reduced-density amorphous InGaZnO4 (ρ = 5.24 g cm⁻³), O vacancy (charge +1; the missing O was bonded to 2 Ga and 1 Zn; nearest metals Ga at 1.8 Å, Ga at 1.8 Å, Zn at 2.1 Å, Zn at 2.9 Å and Zn at 3.6 Å)
functional: hybrid DFT (HSE06)
remark: not checked against measurements; a learned potential made the glass; the structure isn't a minimum in HSE06
energy of charge state q minus the mean energy of states q−1 and q+1 (q is never stable when positive): 1.08 eV